Computed values

tetragonal MgBeTe$_{2}$ (P4$_{1}$2$_{1}$2, tetragonal) by r2SCAN+rVV10 -> density 4.20 g/cm³, energy above competing phases 88 meV/atom, cohesive energy 3.33 eV/atom
Bi2CrS4 (P21/m) by r2SCAN+rVV10 (remark: the magnetic order is undecided) -> largest atomic moment 2.78 μB, magnetisation 0.22 T, size of the spin polarisation at Fermi level 5 %, lead of parallel spins over the best other order 0.0 meV per magnetic atom